Crystal	Symmetry	Case	Functional	Remark	Static dielectric constant	expt.
K2AuAs	Cmcm	-	PBEsol	doubtful	13.2	-
zinc-blende CdS	F-43m	+6.75% shear strain between [001] and [110]	r²SCAN	-	9.2	unstrained CdS (P63mc): static permittivity 9.02 (300 K, for shear acoustic mode)
shcherbinaite (vanadia)	-	(100) plane strained biaxially by +3%	r²SCAN	-	16.0	unstrained V2O5 (Pmmn): static permittivity 13.84
Sr2LaTaO6	R-3	-	PBEsol	-	42.2	Sr(La0.5Ta0.5)O3 (alloy, P21/c): static permittivity 27.1 (ceramic, at 8.4 GHz)
Na3LiH4S4	P1	-	r²SCAN	-	4.6	-
RaSrSe2	R-3m	-	PBEsol	-	12.8	-
KScO2	P63/mmc	-	r2SCAN+D3(BJ)-ATM	-	14.7	-
NaLiCdI4	P2/m	-	r2SCAN+D3(BJ)-ATM	-	9.3	-
AuSbO4	C2/c	-	PBEsol	-	8.1	-
Ba2AlGa3O8	P1	-	PBEsol	-	11.8	-
KZrO3	C2/m	-	r²SCAN	-	12.5	-
Be4Se3O	P-43m	-2% axial strain in the [110] direction	LDA	-	9.3	-
LiCuGa2Se4	I-4	-	r²SCAN	-	9.6	-
BeZnS2	I-42d	-	PBEsol	-	8.3	-
Li2TaNb5O16	P1	-	PBEsol	-	31.3	-
HfTiN2O	I4mm	+1.6% biaxial strain in the (110) plane	PBEsol	doubtful	27.9	-